With DFT-PBE, we obtain for neutral antisite Hf on the vanadium sublattice (Hf_V) in VHfO4 in Pmn2_1 (24 atoms/cell) a M_tot per cell of 2.998 Bohr magnetons and a highest spin moment of any atom of 1.015 Bohr magnetons.
With PBE0, we obtain for a neutral S-on-Re antisite in ReSTe in I-4m2 (24-atom cell) (remark: doubtful) a M_tot per cell of 0.500 Bohr magnetons and a highest spin moment of any atom of 0.255 Bohr magnetons.